First-principles data

compound	space group	case	functional	remark	result
V-for-Mo substitution in 2% biaxially tensile-strained freestanding monolayer 2H-MoS2	-	-	DFT-HSE06	such sites, shapes and spins missed their lab check	d(V–S) to the nearest neighbour at q = -1 2.35 Å; Bader partial charge on the V atom, cell charge -1 1.49 e
Ge dangling bond (backed by two Si and one Ge) with added H near the interface of SiO2 on relaxed Si0.25Ge0.75(001)	-	located in Si0.25Ge0.75, interface 1 at a distance of 1.4 Å	DFT-r2SCAN	one site in one model; shallow levels aren't counted; a lower structure may be missing	thermodynamically stable charge state for all Fermi levels in the Si0.25Ge0.75 gap 0.00 e
HfSiO4	I41/amd	vacancy of O next to interstitial H, in its lowest form at each charge	DFT-r2SCAN	not checked against measurements	(2-/3-) thermodynamic transition level above the valence band edge 5.65 eV; pressure coefficient of the (-2/-3) transition level relative to the valence band maximum 18 meV/GPa; pressure derivative of the (-2/-3) level depth below the conduction-band minimum 6 meV/GPa
CoSi2	No. 225	CaF2-type, tensile loading along [111] at a fixed hydrostatic tensile stress of 2 GPa, remaining stresses relaxed, σ and ε referenced to the hydrostatic state	DFT-r2SCAN	the structure may change to another form before the highest stress; past the first instability in r2SCAN	[1-10] lateral strain at a longitudinal tensile strain of 25% -5.2 %; [1-10] lateral strain at a longitudinal tensile strain of 27.5% -5.6 %; [1-10] lateral strain at a longitudinal tensile strain of 30% -6.0 %; [1-10] lateral strain at a longitudinal tensile strain of 32.5% -6.4 %; [1-10] lateral strain at a longitudinal tensile strain of 35% -6.9 %; [1-10] lateral strain at a longitudinal tensile strain of 37.5% -7.6 %
pristine molybdenum (110) substrate	-	surface Mo atom (bonded to H and 10 Mo, and to C of the adsorbate; level with the adsorbate-free surface's top heavy atom) beside the adsorbed product of the step Et* → CH2=CH2* + H* (earlier: Et is adsorbed alone), adsorbed at an areal density of 0.89/nm²	r²SCAN+rVV10	the product may have lower forms	Mo–H bond length 2.04 Å; shortest Mo–Mo bond 2.65 Å; longest Mo–Mo bond 3.15 Å; r(Mo_surf–C_ads) 2.38 Å
cubic AlP	-	B dopant on a P site (B_P), 1E20 defects/cc, defect charge -2, free-carrier scattering off	PBEsol (partly with r²SCAN force constants) + T-matrix and Boltzmann transport	the same calculation in r2SCAN missed its lab check on dopants that give free carriers	lattice thermal conductivity at 300 K with defect scattering from the mass difference only 73.3 W/mK
the gas-phase reaction HfCl4 + Si(OCH3)(OSiH3)3 → Hf(CH3O)Cl3 + SiCl(OSiH3)3	-	second reactant: a molecular model of a methoxy group; surface modeled: silica	r²SCAN-D4//ωB97X-D3(BJ)	not checked against measurements	ΔH_rxn at 298 K 14.0 kJ mol⁻¹
ferroelectric orthorhombic (Pca2_1) ZrO2(111) sandwiched between short-circuited Cu(111) electrodes	-	6 cation layers, mismatch taken up by straining the fcc Cu, abrupt interfaces, no domain walls, P = 0 taken at cubic fluorite	r²SCAN+rVV10	not checked against measurements; the electrode is strained by up to 5.3%	P⊥(mid-film)/P⊥(bulk) 94 %
AlB2-type MgB2	P6/mmm	r2SCAN structure	HSE06 + Boltzmann transport with a constant mean free path	the same calculation in r2SCAN missed its lab check	apparent Hall density at T = 295 K based on the magnitude of the average RH 5.71 ×10²² cm⁻³; μH(295 K) per nm of mean free path 1.12 cm²/Vs
aqueous cleavage of the Si-Si bond of Si(SiH3)(PH2)(OH)-SiH3 (a cluster model of silicon with phosphorus) by F⁻	-	1 M etchant, 3 more waters treated explicitly, associative channel	ωB97M-V/SMD//B3LYP-D4	this method missed its lab check	relative electronic energy of the pre-reactive complex (separated reactants set to zero) -44.3 kJ mol⁻¹; ΔE_elec of TS1 (Si-F formation) vs. separated reactants -36.6 kJ mol⁻¹; relative electronic energy of the first intermediate (adduct, separated reactants = 0) -46.2 kJ mol⁻¹; second-transition-state electronic energy ΔE measured from the isolated reactants (Si–Si bond scission) 1.0 kJ mol⁻¹; E_elec rel. to isolated reactants (2nd intermediate, bond broken, new group on centre) -10.4 kJ mol⁻¹; electronic energy of the third saddle point (H transfer) relative to the separated-reactant limit -1.4 kJ mol⁻¹
a-In–Ga–Zn–O with cation ratio In:Ga:Zn = 1:4:1	-	O atom (neighbours Ga at 1.84 Å (which has 5 O), Zn at 1.99 Å (4 O), In at 2.20 Å (6 O), In at 2.52 Å (6 O); 3.57 Å from the defect) at interstitial H (charge -1; as H on metal; nearest metals Ga at 1.6 Å, Ga at 2.2 Å, Ga at 3.2 Å, Ga at 3.3 Å and In at 3.4 Å)	DFT-r2SCAN	such values missed their lab check; a learned potential made the glass; usually not the lowest form at this charge; includes a lasting rearrangement of the glass	electric quadrupole coupling constant C_Q of the O-17 nucleus -3.65 MHz; quadrupolar asymmetry 0.21
Hf0.5Zr0.5O2 (polar orthorhombic Pca2₁) doped with Sc on 12.5% of the cation sublattice and charge-balanced by vacancies on 3.12% of O sites	-	(001) growth plane, 0% biaxial strain, disorder represented by a single quasi-random Hf14Zr14Sc4O62 supercell	DFT (LDA)	not checked against measurements; the polar phase is strongly distorted	a lattice parameter 5.142 Å; unit-cell edge b 5.006 Å; c lattice parameter 5.033 Å
amorphous In-Ga-Zn oxide (In:Ga:Zn = 1:1:2)	-	In atom (bonded to 6 O; 3.98 Å from the defect) at an O vacancy holding two H (charge +2; as one H on metal and a hydroxyl; the missing O was bonded to 1 In and 3 Zn; nearest metals Zn at 2.0 Å, Zn at 2.0 Å, In at 2.1 Å, Zn at 2.4 Å and Zn at 3.6 Å)	LAK on r²SCAN geometries	such values missed their lab check, which had only other elements; a learned potential made the glass	¹¹⁵In nuclear quadrupole coupling constant (C_Q) -110 MHz
a-In–Ga–Zn–O with cation ratio In:Ga:Zn = 4:2:3	-	O atom (bonded to 3 In; 3.18 Å from the defect) at an O vacancy holding one H (charge -1; as H on metal; the missing O was bonded to 3 In; nearest metals In at 1.4 Å, In at 2.1 Å, In at 2.3 Å, Zn at 2.9 Å and Zn at 3.3 Å)	HSE06 on r²SCAN geometries	such values missed their lab check; a learned potential made the glass; it may ionize in a larger cell; metals trap two of the electrons, and in HSE06 such forms are almost never as stable as charge +1; the sign means little, as η is near 1	electric quadrupole coupling constant C_Q of the O-17 nucleus -3.97 MHz
monoclinic HfO2	No. 14	oxygen divacancy (V_O–V_O), charge -1, spin 1/2, on the O site with 4 Hf at a mean 2.20 Å and the O site with 4 Hf at a mean 2.20 Å, about Ci symmetry, nucleus: O with 3 Hf at 2.05 to 2.10 Å, 2.05 Å from the atom with the most spin, mean of 2 alike	DD-PBE0 on HSE06 geometries	-	¹⁷O isotropic hyperfine coupling constant 2.06 MHz; uniaxial hyperfine constant b of the oxygen-17 nucleus (A∥ = a + 2b) -1.56 MHz; nuclear quadrupole coupling constant of ¹⁷O -0.75 MHz; integrated spin magnetization in the atom's Voronoi volume 0.017 electrons
polar dissociation of an isolated HfF2Cl molecule to HfF2⁺ and Cl⁻ by electron impact	-	-	CCSD(T)//ωB97X-D3(BJ)	not checked against measurements	thermochemical threshold Eth(0 K) 9.24 eV